Calculated properties

Calculations on Sb on Zr's site in monoclinic ZrO2 in P21/c (net spin 1 μB at charge 0 and 0 μB at charge -1) with HISS (remark: one charge is never the lowest (negative U)) yield a mass-weighted atomic displacement between the relaxed 0 and -1 charge states of 2.41 amu^½ Å and a max. atomic displacement, 0/-1 of 0.21 Å.
With DD-PBE0 on HSE06 geometries, we obtain for tungsten at a substitutional site (WGe) in germanium (at the measured lattice, charge -1, spin 1/2, about D2d symmetry, nucleus: Ge with 4 Ge at 2.45 Å, 6.17 Å from the atom with the most spin, mean of 4 alike) a N↑ − N↓ in the atom's Voronoi cell of 0.005 electrons.
With r²SCAN+rVV10, we obtain for antipolar orthorhombic (Pbca) ZrO2 with Al on 12.5% of the cation sites and compensating vacancies on 3.12% of the O sites (clamped to the polar phase's (111) plane at 0% biaxial strain, in its own lowest orientation, one quasi-random Zr28Al4O62 cell) (remark: not checked against measurements; the polar phase is strongly distorted) an energy referenced to the polar Pca21 film of 34.7 meV per formula unit.
With r²SCAN+rVV10, we obtain for the reaction Si2Cl6 → SiCl3* + SiCl3* (dissociative adsorption; SiCl3 = trichlorosilyl) on bare monoclinic HfO2(-111) (1.31 nm² cell) (remark: charges from the smooth valence density) a total Bader charge of the atoms that came from the gas (after the step, with any gaseous product gone) of 1.55 e.
Calculations on gold at a substitutional site (AuC) in carbon in Fd-3m, cubic (charge -1, spin 1, about C3v symmetry, nucleus: C with 4 C at 1.51 to 1.55 Å, 3.99 Å from the atom with the most spin, mean of 3 alike) with PBEsol on HSE06 geometries yield a ¹³C isotropic hyperfine parameter a_iso of 10.7 MHz, an axial component b of the carbon-13 hyperfine tensor (A∥ = a + 2b) of 1.21 MHz and a N↑ − N↓ in the atom's Voronoi cell of 0.019 electrons.
Calculations on one impact of a neutral 25 eV Ar atom on initially bare TiN(100), after 5.6 exchanges per nm² of N for O (incident along the normal, on a line that passes 1.02 Å from O at the top and 1.35 Å from Ti 0.2 Å below the top, slab at 0 K, depths below the host's highest atom, negative above it) with r²SCAN molecular dynamics (remark: one trajectory, not a mean) yield a kinetic energy of the target slab 241.5 fs into the simulation of 7.11 eV.
With optB88-vdW//rev-vdW-DF2, we obtain for SiH3SiH2 on Me-amd-precovered Ni/Si-terminated NiSi(111) (1.9 Me-amd/nm²) (1.54 nm² cell, Me-amd: N,N'-dimethylacetamidinate) (remark: the same calculation in rev-vdW-DF2 missed its lab check on clean surfaces; the layer rearranges into a higher form than its reference, and a lower one may exist; the search may have missed a lower arrangement of the layer) a formation energy (reference species: SiH4(g), H2(g)) of -0.98 eV.
Calculations on the band of the O-H stretch of OH bonded to Si (the higher in wavenumber of 2 such; one mode per cell) at the reacting site before the step La-O-H* + HfCl4 → La-O-HfCl3* + HCl (earlier: LaCp3 binds at O-H and loses Cp as CpH, then H2O replaces the grafted group's Cp with OH, releasing CpH (twice)) on α-cristobalite SiO2(101) with 4.9 single silanols per nm² (1.6 nm² cell) with r²SCAN+rVV10 (remark: such values missed their lab check in r2SCAN+rVV10; other bonds also changed, which the equation doesn't show) yield a harmonic vibrational frequency of 3837 cm-1, an anharmonic wavenumber estimated from a Morse potential of 3652 cm-1 and a ν̃_harm with H replaced by ²H of 2794 cm-1.
Calculations on the recoil ejection of Mo from the surface of MoS2 (monolayer) (Mo recoil perpendicular to and away from the surface, site 1.56 Å below the outermost atom, 6 Mo–S surface bonds, cell area 1.40 nm², 0 K) with PBEsol on r²SCAN geometries (remark: not checked against measurements) yield a rigid dissociation energy for loss of neutral Mo (no atoms relaxed) of 15.32 eV.
Calculations on a freestanding 3.07 nm (100) film of cobalt monosilicide in P213, cubic (film of 56 atomic layers, two mixed Co/Si surfaces cut 1.32 Å above the underlying Co/Si layer, current along the more poorly conducting in-plane <100> direction at 300 K, site-projected using atomic spheres) with r2SCAN meta-GGA (remark: magnetic here, unlike the bulk, perhaps spuriously; functionals differ widely on its moments) yield a fraction of the ballistic conductance carried by surface states (more than 75% of their weight within 5 Å of the surface) of 35 %.
Calculations on an O atom (bonded to 4 In; 2.90 Å from the defect) at interstitial H (charge -1; as H on metal; nearest metals In at 1.8 Å, In at 2.3 Å, In at 2.7 Å, In at 3.0 Å and Ga at 3.2 Å) in amorphous In-Ga-Zn-O (In:Ga:Zn = 3:1:1) with r2SCAN meta-GGA (remark: such values missed their lab check; a learned potential made the glass; usually not the lowest form at this charge) yield a ¹⁷O QCC (C_Q) of 2.84 MHz and a η (EFG) of 0.53.
Calculations on a carbon-for-zinc substitution (CZn) in zinc blende ZnS with r2SCAN meta-GGA yield a Q_Bader(C), q = +2 of -0.34 e, a Q_Bader(C), q = +1 of -0.28 e, a Q_Bader(C), q = 0 of -0.54 e, a Q_Bader(C), q = -1 of -0.53 e and a Q_Bader(C), q = -2 of -0.72 e.
Calculations on Cr at the (11-21)[1-100] symmetric tilt grain boundary of hcp Ru (solute on the Ru site 0.7 Å away from the interface plane, boundary area of 0.84 nm² per solute atom) with r2SCAN meta-GGA (remark: this method missed its lab check) yield a solute binding energy relative to a substitutional site in bulk Ru, negative if bound of -0.24 eV.
Calculations on N_O accompanied by added H near the interface of an a-SiO2 layer on a-InGaZnO4 (model #2) (at a depth of 1.5 Å in amorphous InGaZnO4 from interface 1) with r2SCAN meta-GGA (remark: one site in one model; includes a wider rearrangement of the stack; a lower state of another sort isn't counted; an unsure charge correction; the passivant doesn't stay bonded at the defect; not checked against measurements) yield a binding energy with respect to atomic H (positive = exothermic binding), q = +5 → +5 of 3.47 eV.
Calculations on Al0.67Sc0.33N:Si,C (rock salt, Si cation fraction 4.17%, C anion fraction 4.17%) (zero pressure, one Al30Sc16Si2C2N46 SQS) with r²SCAN+rVV10 yield an average Bader charge of Al of 2.52 e, an average Bader charge of Sc of 1.88 e, an average Bader charge of Si of 2.99 e, an average Bader charge of N of -2.31 e and an average Bader charge of C of -2.78 e.
With r²SCAN+rVV10, we obtain for the reaction La-O + H2O → La-OH + H-O of one molecule with one La-O bond in La2Hf2O7 with an amorphous structure (search over bonds of this kind, lowest result) (remark: barely checked against measurements; a learned potential made the glass; probably about 0.2 eV too low, to judge by coupled cluster on molecules; the search is unsure in glasses with a metal; the attacked bond doesn't fully break; the energy may include a settling of the glass) a ΔE‡ (relative to the separated gas molecule and glass) of -0.97 eV.
Calculations on a cobalt-for-aluminum substitution (CoAl) in rhombohedral lanthanum aluminum oxide (most favourable atomic arrangement for each defect charge) with r2SCAN meta-GGA (remark: rough, as the host's stress is far from linear; the supercell may bias an open shell's anisotropy; not checked against measurements) yield a change in formation energy per unit tensile biaxial strain in the (001) plane for charge state -1 with the Fermi level at the valence band maximum of -190 meV/% and a dE^f/dε under [100] uniaxial tension, charge state -1, EF = EV of -43 meV/%.
Calculations on a sodium-for-germanium substitution (NaGe) in zinc blende GeSi in F-43m, cubic with r²SCAN with HSE06 band edges (remark: not converged with the cell's size; a charge may not be stable) yield a ZPL energy for hole capture by the -1 charge state of 0.58 eV, a relaxation energy E_rel (hole capture, initial charge -1) of 0.16 eV and a classical energy barrier for hole capture by multiphonon emission at charge -1 of 0.27 eV.
With DD-PBE0 on HSE06 geometries, we obtain for the aluminum-silicon pair (AlSi–SiHf) in hafnon (hafnium(IV) silicate) (charge -2, spin 1/2, about C1 symmetry, nucleus: Hf with 8 O at 2.07 to 2.25 Å, 3.15 Å from the atom with the most spin) (remark: the isotropic part lacks core polarization) a ¹⁷⁷Hf Fermi contact hyperfine interaction of 4.78 MHz and an axial part (A∥ − A_iso)/2 of the ¹⁷⁷Hf hyperfine tensor of 0.29 MHz.
With G0W0@ωB97X-D3(BJ)//ωB97X-D3(BJ), we obtain for gaseous V(NEtMe)2 (name: bis(ethylmethylamido)vanadium) (remark: not checked against measurements) an IE of occupied level 19, numbered from the top with degenerate levels merged of 19.1 eV, an IE of occupied level 20, numbered from the top with degenerate levels merged of 21.2 eV, an IE of occupied level 21, numbered from the top with degenerate levels merged of 24.0 eV and an IE of occupied level 22, numbered from the top with degenerate levels merged of 26.7 eV.
Calculations on an ordered alloy with Pt on 1 of 16 W sites in W in Im-3m (neutral W15Pt cell of symmetry Pm-3m, in tension along [100], other stresses relaxed) with RPBE (remark: not checked against measurements; earlier instabilities weren't tested) yield an ideal tensile strength (first maximum of the true stress) of 19.1 GPa, a nominal tensile strain at the stress maximum of 12.5 % and a change in ideal tensile strength relative to the pure host of -30.2 %.
With ωB97X-D3(BJ), we obtain for the gas-phase insertion reaction of SiCl2 with RuOF4 giving RuO(SiCl2F)F3 (remark: a species has a lower, rearranged form) a Hirshfeld charge of the ruthenium atom in the product of 0.76 e and a Hirshfeld charge of the silicon atom in the product of 0.35 e.
With r²SCAN+rVV10, we obtain for initially clean In0.5Ga0.5As(110) after adsorption of 16.5 Cl atoms per nm² (surface unit cell of 1.46 nm²) (remark: a rebuilt layer, which a real surface needn't reach; the alloy is an ordered stand-in) a mean net atomic charge (Bader) before modification, surface In that gains 2 added Cl neighbours of 0.76 e, a q_In from Bader analysis, averaged over surface In with 2 bonded added Cl, after modification of 1.18 e, a mean In–As back-bond length before modification, for back bonds that stay intact, surface In bonded to 2 of the added Cl of 2.616 Å and a final mean length of surviving In–As back bonds at surface In coordinated by 2 added Cl of 2.666 Å.
With optB88-vdW//rev-vdW-DF2, we obtain for the reaction Zr(MeCp)* → Zr(cyclo[C(CH2)CHCHCHCH])* + H* on Al-terminated D023-ZrAl3(110) (remark: the same calculation in rev-vdW-DF2 missed its lab check; the barrier may be too low, as DFT didn't follow the whole path) an intrinsic activation energy of the surface step, from the adsorbed reactant of 1.00 eV.
Calculations on a free-standing rock-salt (Fm-3m) GaN(110) slab with 9 cation layers (clean surface) with r²SCAN+rVV10 (remark: not checked against measurements; unsure, as the film's gap is nearly or fully closed in r2SCAN+rVV10; only metastable; rough) yield a ΔE(S→T) of 1.4 eV.
Calculations on an In atom (bonded to 6 O; to 5 O without the defect; 2.82 Å from the defect) at an O vacancy (charge 0; the missing O was bonded to 2 In and 2 Ga; nearest metals Ga at 1.6 Å, Ga at 1.7 Å, In at 2.6 Å, In at 2.8 Å and Ga at 3.4 Å) in amorphous In-Ga oxide (In:Ga = 2:1) with HSE06 on r²SCAN geometries (remark: such values missed their lab check, which had only other elements; a learned potential made the glass; includes a lasting rearrangement of the glass) yield a C_Q(¹¹⁵In) of -228 MHz.
With optB88-vdW//rev-vdW-DF2, we obtain for Mo(CH2CHCH2)Cp(CO)2 adsorbed on Mo(110) precovered with 4.6 O per nm² (1.75 nm² surface supercell) (remark: the same calculation in rev-vdW-DF2 missed its lab check on clean surfaces; it may split as it lands) a ΔΔE_ads vs. clean surface (positive = weaker binding) of 0.40 eV.
With G0W0@ωB97X-D3(BJ)//ωB97X-D3(BJ), we obtain for gaseous TaF3(OH) (name: trifluoro(hydroxo)tantalum) (remark: not checked against measurements) an IE of occupied level 1, numbered from the top with degenerate levels merged of 8.3 eV, an IE of occupied level 2, numbered from the top with degenerate levels merged of 13.3 eV, an IE of occupied level 3, numbered from the top with degenerate levels merged of 13.7 eV, an IE of occupied level 4, numbered from the top with degenerate levels merged of 14.8 eV, an IE of occupied level 5, numbered from the top with degenerate levels merged of 15.2 eV and an IE of occupied level 6, numbered from the top with degenerate levels merged of 15.6 eV.
Calculations on the post-reaction complex for the gas-phase ligand metathesis TaCl5 + In(CH3)3 → Ta(CH3)Cl4 + In(CH3)2Cl (singlet spin state) with ωB97X-D3(BJ) yield an In-Cl bond distance (bond that forms during the reaction) of 2.55 Å and a Mayer bond index of the In-Cl bond that the reaction creates of 0.45.
Calculations on the aqueous-phase conversion of [Pb(H2PO4)(H2O)4]⁺ to [Pb(HPO4)(H2O)4] with release of H⁺ (ligand, in any protonation state: phosphate) with ωB97M-V/C-PCM//B3LYP-D4 with no outer waters and a literature proton hydration energy (remark: the same calculation in ωB97M-V/SMD missed its lab check) yield an acid ionization constant (pK_a) at 25 °C of 3.1.
Calculations on an O atom (neighbours In at 2.13 Å (which has 5 O), In at 2.14 Å (6 O), In at 2.26 Å (5 O)) in glassy In2O3 (quenched structure 5, no defects, broadening of 1 eV, energy axis shifted so the ZnO peak matches experiment) with r²SCAN with a full core hole (remark: such values missed their lab check; a learned potential made the glass) yield a X-ray absorption onset E_onset at the O K edge (0.25 Mb criterion) of 530.94 eV, a center of mass of the O K-edge XAS spectrum between 528 and 548 eV of 538.20 eV, a location of the 1st of 3 maxima in the O K-edge absorption cross-section of 532.9 eV, an O K-edge XAS peak position (peak 2 of 3) of 538.5 eV and an energy position of peak 3 of 3 in the O K-edge absorption spectrum of 545.7 eV.
Calculations on an oxygen-site vacancy (VO) in rutile titanium(IV) oxide (charge 0, spin 1, about C1 symmetry, nucleus: Ti with 6 O at 1.98 to 2.05 Å, 7.52 Å from the atom with the most spin) with DD-PBE0 on HSE06 geometries yield a N↑ − N↓ in the atom's Voronoi cell of 0.582 electrons.